Within vdW-DF-cx, TiNBr in R-3m, rhombohedral (uniaxially strained by -1% along [11-20]) is found to have an E(ε) − E(0) of 0.740 meV per atom and a longitudinal stress in uniaxial tension (+) or compression (−) of -1.423 GPa.
Within DFT-PBEsol, PtPdSr₂As₂ in Pc, monoclinic is found to have an isotropic aggregate VP of 4.098 km s⁻¹, an isotropic aggregate VS of 2.141 km s⁻¹ and an elastic-constant Debye temperature TD of 252.0 K.